SCAN+rVV10 predicts that Br2Cl4InTl in P1 has an enthalpy of formation of -1.06 eV/atom.

DFT-r2SCAN gives LiLuTe2 in P3m1 an enthalpy of formation of -1.45 eV/atom.